DFT results

formula & symmetry & case & theory & remark & result \\
\hline
BaTiO3 & Amm2 & interstitial H & r2SCAN with HSE06 band edges & further charges may be stable; By its imaginary polar vibration the perfect crystal would distort at 0 K, and these numbers are for the undistorted form & (+/0) CTL below the CBM 0.22 eV \\
TiSnO$_{4}$ & Cm & O-site vacancy (V$_{\mathrm{O}}$), 2a (0.12, 0, 0.78) & DD-RSH-CAM & further charges may be stable & (2+/+) CTL below the CBM 1.15 eV \\
Ba$_{2}$HfTiO$_{6}$ & P4mm & Nb substitutional on Ti (Nb$_{\mathrm{Ti}}$) & DD-RSH-CAM & further charges may be stable & (+/0) CTL below the CBM 1.13 eV \\
Sr4Ta2O9 & P63/m & Ta on Sr's site, site 2b at 0 0 0 & r2SCAN with HSE06 band edges & From another starting structure this defect rearranged the whole cell, so a lower form exists, its energies are upper limits, and its levels may be wrong & (−/3−) CTL below the CBM 0.38 eV \\
ZrO$_{2}$ (zirconium dioxide) & P4$_{2}$/nmc & Co substitutional on Zr (Co$_{\mathrm{Zr}}$) & r2SCAN with HSE06 band edges & further charges may be stable; this method failed its lab check on such levels & (2−/3−) CTL below the CBM 0.03 eV \\
ZnTaO$_{3}$F & P$\bar{1}$ & O-site vacancy (V$_{\mathrm{O}}$), 2i position, fractional coordinates 0.24, 0.31, 0.5 & DD-RSH-CAM & further charges may be stable & (−/2−) CTL below the CBM 0.68 eV \\
Sr$_{2}$Hf$_{3}$O$_{8}$ & C2/m & Hf antisite on the Sr site (Hf$_{\mathrm{Sr}}$) & r2SCAN with HSE06 band edges & further charges may be stable & (−/2−) CTL below the CBM 0.40 eV; (2−/3−) CTL below the CBM 0.17 eV \\
rutile SnO2 & P42/mnm & Nb on Sn's site & r2SCAN with HSE06 band edges & further charges may be stable & (+/0) CTL below the CBM 0.09 eV \\
zinc-blende GeSi & - & Al substitutional on Si (Al$_{\mathrm{Si}}$) & HSE06 & - & (0/−) CTL below the CBM 1.07 eV \\
α-neodymium metaborate & - & Nd self-interstitial (Nd$_{\mathrm{i}}$) & r2SCAN with HSE06 band edges & 4f levels left out & (0/−) CTL below the CBM 1.35 eV; (−/2−) CTL below the CBM 0.99 eV \\
Sr5Ge2N6 & C2/c & S on N's site, site 8f at 0.22 0.07 0.44 & r2SCAN with HSE06 band edges & - & (+/−) CTL below the CBM 0.43 eV \\
wolframite-type InVO4 & P2/c & interstitial V & r2SCAN with HSE06 band edges & further charges may be stable & (5+/4+) CTL below the CBM 1.13 eV; (4+/3+) CTL below the CBM 1.01 eV; (3+/2+) CTL below the CBM 0.80 eV \\